Formula	Space group	System	Functional	Result
GeSSe	P2/m	two-dimensional (2D) nanosheet, 2-layer stack	PBE+D3(BJ)	mean distance to the nearest neighbour 2.473 Å; height between the outermost atoms 8.958 Å; mean spacing of the layers 5.876 Å
LiTaO3	Cmcm	(010) surface, 11.3 Å film	GGA-PBEsol	mean distance to the nearest neighbour 1.876 Å; distance between the film's outermost nuclei 9.778 Å; shortest distance between two atoms 1.784 Å
ordered Al0.5Ga0.5N	P3m1	(11-20) facet, 9.5 Å slab	GGA-PBE	mean distance to the nearest neighbour 1.875 Å; distance between the film's outermost nuclei 8.056 Å; shortest distance between two atoms 1.802 Å
HfZrSe2Te2	Pm	two-dimensional (2D) nanosheet, 1-layer	PBE+D3(BJ)	mean distance to the nearest neighbour 2.738 Å; height between the outermost atoms 3.393 Å; lattice constant a 3.824 Å; lattice constant b 6.619 Å